Calculated properties

PBEsol ΔSCF on r2SCAN+rVV10 geometries gives a surface Ti atom (bonded to 5 O, and to F of the adsorbate; 0.9 Å below the adsorbate-free surface's top heavy atom) beside intact adsorbed octafluorocyclobutane on clean anatase-TiO<sub>2</sub>(101) slab (adsorbed at a surface density of 0.86 × 10¹⁴ per cm²) (remark: its lab check passed, but had no case like this; its calibration, in a metal, may not carry over; less sure for a transition metal in a compound) a Ti 2p3/2 BE (vs. E<sub>vac</sub> of the adsorbate-free surface, one-point calibration to experiment) of 462.90 eV. RPBE ΔSCF on r2SCAN+rVV10 geometries gives a surface Ti atom (bonded to 5 N and H; 0.1 Å below the adsorbate-free surface's top heavy atom; one of 3 alike) beside the adsorbed product of the step SiH3(NSi2H6) → SiH3* + NSi2H6* on bare TiN(100) (coverage 0.86 per nm²) (remark: its lab check passed, but had no case like this; the program warned about the relaxation's electronic state; its calibration, in a metal, may not carry over; the product may have lower forms) a Ti 2p3/2 binding energy (referenced to the Fermi level, calibrated to one measured line) of 454.77 eV.